Computed values

gaseous MoMeCl2, name: dichloro(methyl)molybdenum
functional: G0W0@ωB97X-D3(BJ)//ωB97X-D3(BJ)
remark: not checked against measurements
binding energy of occupied level 7, counted from the highest, with levels of like energy grouped: 12.3 eV
binding energy of occupied level 8, counted from the highest, with levels of like energy grouped: 12.6 eV
binding energy of occupied level 9, counted from the highest, with levels of like energy grouped: 12.9 eV
binding energy of occupied level 10, counted from the highest, with levels of like energy grouped: 13.4 eV
binding energy of occupied level 11, counted from the highest, with levels of like energy grouped: 13.7 eV
binding energy of occupied level 12, counted from the highest, with levels of like energy grouped: 14.8 eV

gaseous 2-C5F8, name: octafluoro-2-pentyne
functional: G0W0@ωB97X-D3(BJ)//ωB97X-D3(BJ)
binding energy of occupied level 7, counted from the highest, with levels of like energy grouped: 17.7 eV

gaseous TaCl5(AsH3), name: (arsine)pentachlorotantalum
functional: G0W0@ωB97X-D3(BJ)//ωB97X-D3(BJ)
remark: not checked against measurements
binding energy of occupied level 7, counted from the highest, with levels of like energy grouped: 14.0 eV
binding energy of occupied level 8, counted from the highest, with levels of like energy grouped: 14.7 eV
binding energy of occupied level 9, counted from the highest, with levels of like energy grouped: 14.8 eV
binding energy of occupied level 10, counted from the highest, with levels of like energy grouped: 22.2 eV
binding energy of occupied level 11, counted from the highest, with levels of like energy grouped: 24.6 eV
binding energy of occupied level 12, counted from the highest, with levels of like energy grouped: 25.4 eV

gaseous Mo(OMe)4, name: tetramethoxomolybdenum
functional: G0W0@ωB97X-D3(BJ)//ωB97X-D3(BJ)
remark: not checked against measurements; a ground state's spin is unsure
binding energy of occupied level 7, counted from the highest, with levels of like energy grouped: 14.6 eV
binding energy of occupied level 8, counted from the highest, with levels of like energy grouped: 15.1 eV
binding energy of occupied level 9, counted from the highest, with levels of like energy grouped: 15.2 eV
binding energy of occupied level 10, counted from the highest, with levels of like energy grouped: 15.5 eV
binding energy of occupied level 11, counted from the highest, with levels of like energy grouped: 15.5 eV
binding energy of occupied level 12, counted from the highest, with levels of like energy grouped: 15.8 eV

gaseous RhOI2, name: diiodooxorhodium
functional: G0W0@ωB97X-D3(BJ)//ωB97X-D3(BJ)
remark: not checked against measurements
binding energy of occupied level 7, counted from the highest, with levels of like energy grouped: 11.0 eV
binding energy of occupied level 8, counted from the highest, with levels of like energy grouped: 11.3 eV
binding energy of occupied level 9, counted from the highest, with levels of like energy grouped: 11.4 eV
binding energy of occupied level 10, counted from the highest, with levels of like energy grouped: 11.6 eV
binding energy of occupied level 11, counted from the highest, with levels of like energy grouped: 11.9 eV
binding energy of occupied level 12, counted from the highest, with levels of like energy grouped: 12.2 eV

gaseous SeCl(NEtMe), name: chloro(ethylmethylamido)selenium
functional: G0W0@ωB97X-D3(BJ)//ωB97X-D3(BJ)
binding energy of occupied level 7, counted from the highest, with levels of like energy grouped: 13.2 eV
binding energy of occupied level 8, counted from the highest, with levels of like energy grouped: 13.5 eV
binding energy of occupied level 9, counted from the highest, with levels of like energy grouped: 14.1 eV
binding energy of occupied level 10, counted from the highest, with levels of like energy grouped: 15.1 eV
binding energy of occupied level 11, counted from the highest, with levels of like energy grouped: 15.7 eV
binding energy of occupied level 12, counted from the highest, with levels of like energy grouped: 16.2 eV

gaseous MoClBr4, name: tetrabromochloromolybdenum
functional: G0W0@ωB97X-D3(BJ)//ωB97X-D3(BJ)
remark: not checked against measurements
binding energy of occupied level 7, counted from the highest, with levels of like energy grouped: 11.9 eV
binding energy of occupied level 8, counted from the highest, with levels of like energy grouped: 12.4 eV
binding energy of occupied level 9, counted from the highest, with levels of like energy grouped: 12.8 eV
binding energy of occupied level 10, counted from the highest, with levels of like energy grouped: 13.2 eV
binding energy of occupied level 11, counted from the highest, with levels of like energy grouped: 13.4 eV
binding energy of occupied level 12, counted from the highest, with levels of like energy grouped: 13.5 eV

gaseous FeCl(CO)3, name: tricarbonylchloroiron
functional: G0W0@ωB97X-D3(BJ)//ωB97X-D3(BJ)
remark: not checked against measurements; a ground state's spin is unsure
binding energy of occupied level 7, counted from the highest, with levels of like energy grouped: 9.7 eV
binding energy of occupied level 8, counted from the highest, with levels of like energy grouped: 10.7 eV
binding energy of occupied level 9, counted from the highest, with levels of like energy grouped: 10.7 eV
binding energy of occupied level 10, counted from the highest, with levels of like energy grouped: 10.7 eV
binding energy of occupied level 11, counted from the highest, with levels of like energy grouped: 10.9 eV
binding energy of occupied level 12, counted from the highest, with levels of like energy grouped: 11.4 eV

gaseous Ru(OAc), name: (acetato)ruthenium
functional: G0W0@ωB97X-D3(BJ)//ωB97X-D3(BJ)
remark: not checked against measurements
binding energy of occupied level 7, counted from the highest, with levels of like energy grouped: 11.2 eV
binding energy of occupied level 8, counted from the highest, with levels of like energy grouped: 11.3 eV
binding energy of occupied level 9, counted from the highest, with levels of like energy grouped: 13.3 eV
binding energy of occupied level 10, counted from the highest, with levels of like energy grouped: 13.9 eV
binding energy of occupied level 11, counted from the highest, with levels of like energy grouped: 15.3 eV
binding energy of occupied level 12, counted from the highest, with levels of like energy grouped: 15.4 eV

gaseous As(OMe)3, name: trimethoxyarsine
functional: G0W0@ωB97X-D3(BJ)//ωB97X-D3(BJ)
binding energy of occupied level 7, counted from the highest, with levels of like energy grouped: 14.9 eV
binding energy of occupied level 8, counted from the highest, with levels of like energy grouped: 15.2 eV
binding energy of occupied level 9, counted from the highest, with levels of like energy grouped: 15.4 eV
binding energy of occupied level 10, counted from the highest, with levels of like energy grouped: 15.8 eV
binding energy of occupied level 11, counted from the highest, with levels of like energy grouped: 16.4 eV
binding energy of occupied level 12, counted from the highest, with levels of like energy grouped: 19.2 eV

gaseous HfF3Cl, name: chlorotrifluorohafnium
functional: G0W0@ωB97X-D3(BJ)//ωB97X-D3(BJ)
remark: not checked against measurements
binding energy of occupied level 7, counted from the highest, with levels of like energy grouped: 36.5 eV

gaseous HfCl3(OSiMe3), name: trichloro(trimethylsiloxo)hafnium
functional: G0W0@ωB97X-D3(BJ)//ωB97X-D3(BJ)
remark: not checked against measurements
binding energy of occupied level 7, counted from the highest, with levels of like energy grouped: 13.6 eV
binding energy of occupied level 8, counted from the highest, with levels of like energy grouped: 13.8 eV
binding energy of occupied level 9, counted from the highest, with levels of like energy grouped: 14.0 eV
binding energy of occupied level 10, counted from the highest, with levels of like energy grouped: 14.4 eV
binding energy of occupied level 11, counted from the highest, with levels of like energy grouped: 14.8 eV
binding energy of occupied level 12, counted from the highest, with levels of like energy grouped: 15.1 eV